Computed values

| crystal | case | functional | remark | result |
|---|---|---|---|---|
| a-Si$_3$N$_4$ (F: 4.3 nm⁻², NH: 4.3 nm⁻²) | reaction N-H* + Hf(NMe2)4 → N-Hf(NMe2)3* + HNMe2 (Hf(NMe2)4 = tetrakis(dimethylamido)hafnium), cell footprint 1.16 nm², gas pressure set to 10 Pa | transition-state theory on rev-vdW-DF2//r2SCAN+rVV10 | not checked against measurements; its edge-sharing tetrahedra may be unusually reactive; one patch of a glass that a learned potential made; the slab has a lower form; with estimated vibrations | −k$_B$ d ln k$_{des}$/d(1/T) of the gaseous product at 250 °C 0.74 eV; log10(k$_{des}$/s⁻¹) of the gaseous product at 250 °C 10.4 |
| OH-terminated a-MoO$_3$ (4.1 OH/nm²) as a model for molybdenum native oxide | reaction OH* + BuPO3H2 → O2P(OH)Bu* + H2O (BuPO3H2 = butylphosphonic acid), cell footprint 1.46 nm², gas pressure set to 10 Pa | transition-state theory on r2SCAN+rVV10 | not checked against measurements; one patch of a glass that a learned potential made; the path is probably at a poor site | −k$_B$ d ln k$_{des}$/d(1/T) of the gaseous product at 250 °C 1.15 eV; log10 of the product desorption prefactor in s⁻¹ (250 °C) 17.1; log10(k$_{des}$/s⁻¹) of the gaseous product at 250 °C 6.0 |
| methylated amorphous SiO2 (a model of SiOCH), with 2.8 Si-CH3 and 1.4 OH per nm², carrying the product of O-H* + Ru(C6H6)(chd) → O-Ru(C6H6)(chd·H)* | reaction Ru(C6H6)(chd·H)* + H2 → Ru(chd·H)(H2)* + C6H6 (with further changes of bonds), cell footprint 1.45 nm², gas pressure set to 10 Pa | transition-state theory on optB88-vdW//r2SCAN+rVV10 | not checked against measurements; one patch of a glass that a learned potential made; other bonds change too; the slab may have a lower form | −k$_B$ d ln k$_{des}$/d(1/T) of the gaseous product at 250 °C 0.52 eV; log10(k$_{des}$/s⁻¹) of the gaseous product at 250 °C 10.8 |
| a-TiO$_2$ with a surface OH coverage of 4.1 per nm² | reaction Ru(tmm)(CO)3 → Ru(tmm)(CO)2* + CO (Ru(tmm)(CO)3 = tricarbonyl(trimethylenemethane)ruthenium) at a full inhibitor layer of pyridine (bound by pyridine + H* → C5H6N*; 1.4 per nm²), cell footprint 1.46 nm², gas pressure set to 10 Pa | transition-state theory on HSE06-D3(BJ)//r2SCAN+rVV10 | not checked against measurements; one patch of a glass that a learned potential made; the reference layer relaxed to a lower form; the separated products may be too high; with estimated vibrations | −k$_B$ d ln k$_{des}$/d(1/T) of the gaseous product at 250 °C 0.22 eV; log10(k$_{des}$/s⁻¹) of the gaseous product at 250 °C 12.2 |
| bare C54 TiSi$_2$(001) surface | reaction [C4H9S]* + MoCl5 → Cl* + [C4H9S]MoCl4 at a full inhibitor layer of butanethiol (bound by BuSH → C4H9S* + H*; 5.1 per nm²), cell footprint 1.57 nm², gas pressure set to 10 Pa | transition-state theory on optB88-vdW//r2SCAN+rVV10 | not checked against measurements; each molecule is taken to wait as the bound ion; other bonds change too; the slab has a lower form; with estimated vibrations | −k$_B$ d ln k$_{des}$/d(1/T) of the gaseous product at 400 °C 1.72 eV; log10(k$_{des}$/s⁻¹) of the gaseous product at 400 °C 8.3 |
| a-Al$_2$O$_3$ with a surface OH coverage of 7.2 per nm² | reaction O-H* + SiH3Cl → O-SiH3* + HCl, cell footprint 1.11 nm², gas pressure set to 10 Pa | transition-state theory on optB88-vdW//r2SCAN+rVV10 | not checked against measurements; one patch of a glass that a learned potential made; other bonds change too; the slab has a lower form | −k$_B$ d ln k$_{des}$/d(1/T) of the gaseous product at 250 °C 0.19 eV; log10(k$_{des}$/s⁻¹) of the gaseous product at 250 °C 12.2 |
| a-HfO$_2$ with a surface OH coverage of 6.7 per nm² | reaction [C2H5O]* + HfCl4 → Cl* + [C2H5O]HfCl3 at a full inhibitor layer of ethanol (bound by EtOH + OH* → C2H5O* + H2O; 5.9 per nm²), cell footprint 1.19 nm², gas pressure set to 10 Pa | transition-state theory on r2SCAN+rVV10 | not checked against measurements; in the adsorbed product the ligand only bridges to the surface; one patch of a glass that a learned potential made; with estimated vibrations | −k$_B$ d ln k$_{des}$/d(1/T) of the gaseous product at 250 °C 0.93 eV; log10 of the product desorption prefactor in s⁻¹ (250 °C) 20.0; log10(k$_{des}$/s⁻¹) of the gaseous product at 250 °C 11.0 |
| H/Si(100)-(2×1) at one H per dimer atom | reaction Mo(C6H6)2 → Mo(C6H6)* + C6H6, cell footprint 1.18 nm², gas pressure set to 10 Pa | transition-state theory on rev-vdW-DF2//r2SCAN+rVV10 | not checked against measurements; other bonds change too | −k$_B$ d ln k$_{des}$/d(1/T) of the gaseous product at 250 °C 0.25 eV; log10(k$_{des}$/s⁻¹) of the gaseous product at 250 °C 12.7 |
| clean (111) facet of Cu | reaction C6H4N3* + H2O → benzotriazole + OH* at a full inhibitor layer of benzotriazole (bound by benzotriazole → C6H4N3* + ½ H2; 4.7 per nm²), cell footprint 1.48 nm², gas pressure set to 10 Pa | transition-state theory on rev-vdW-DF2//r2SCAN+rVV10 | r2SCAN+rVV10 missed its lab check on layers' densities and losses; other bonds change too | −k$_B$ d ln k$_{des}$/d(1/T) of the gaseous product at 250 °C 0.99 eV; log10(k$_{des}$/s⁻¹) of the gaseous product at 250 °C 9.3 |
| pristine (100) surface of TiN | reaction [C5H7O2]* + Mo(C6H6)2 → [C5H7O2]Mo(C6H6)* + C6H6 at a full inhibitor layer of acetylacetone (enol) (bound by Hacac → C5H7O2* + ½ H2; 3.4 per nm²), less one molecule per cell,, cell footprint 1.78 nm², gas pressure set to 10 Pa | transition-state theory on optB88-vdW//r2SCAN+rVV10 | not checked against measurements; with estimated vibrations | −k$_B$ d ln k$_{des}$/d(1/T) of the gaseous product at 250 °C 0.44 eV; log10(k$_{des}$/s⁻¹) of the gaseous product at 250 °C 11.6 |
| pristine (110) surface of NiAl | reaction [C6H6N]* + MoCl5 → Cl* + [C6H6N]MoCl4 at a full inhibitor layer of aniline (bound by aniline → C6H6N* + ½ H2; 4.3 per nm²), cell footprint 0.92 nm², gas pressure set to 10 Pa | transition-state theory on rev-vdW-DF2//r2SCAN+rVV10 | not checked against measurements; other bonds change too; with estimated vibrations | −k$_B$ d ln k$_{des}$/d(1/T) of the gaseous product at 400 °C 0.82 eV; log10(k$_{des}$/s⁻¹) of the gaseous product at 400 °C 12.8 |
| a-Ta$_2$O$_5$ with a surface OH coverage of 4.7 per nm² | reaction O-H* + HfI4 → O-HfI3* + HI, cell footprint 1.27 nm², gas pressure set to 10 Pa | transition-state theory on r2SCAN+rVV10 | not checked against measurements; one patch of a glass that a learned potential made; the slab has a lower form | −k$_B$ d ln k$_{des}$/d(1/T) of the gaseous product at 250 °C 0.49 eV; log10 of the product desorption prefactor in s⁻¹ (250 °C) 15.1; log10(k$_{des}$/s⁻¹) of the gaseous product at 250 °C 10.4 |
| amorphous WO3 with 4.1 OH per nm² (a model of tungsten's native oxide) | reaction O-H* + Si(nPr)(OMe)3 → O-Si(nPr)(OMe)2* + MeOH (Si(nPr)(OMe)3 = trimethoxy(propyl)silane), 1.46 nm² cell, gas at 10 Pa | transition-state theory on optB88-vdW//r2SCAN+rVV10 | not checked against measurements; an upper limit; one patch of a glass that a learned potential made | −k$_B$ d ln k$_{des}$/d(1/T) of the gaseous product at 250 °C 0.82 eV; log10(k$_{des}$/s⁻¹) of the gaseous product at 250 °C 9.6 |
| AlN(0001) with a mixed 3:1 NH$_2$:NH$_3$ termination, one group on every top Al atom | reaction N-H* + MoOF4 → N-MoOF3* + HF, cell footprint 1.00 nm², gas pressure set to 10 Pa | transition-state theory on r2SCAN+rVV10 | not checked against measurements; other bonds change too; the polar slab has an unscreened field; with estimated vibrations | −k$_B$ d ln k$_{des}$/d(1/T) of the gaseous product at 250 °C 0.66 eV; log10 of the product desorption prefactor in s⁻¹ (250 °C) 15.3; log10(k$_{des}$/s⁻¹) of the gaseous product at 250 °C 8.9 |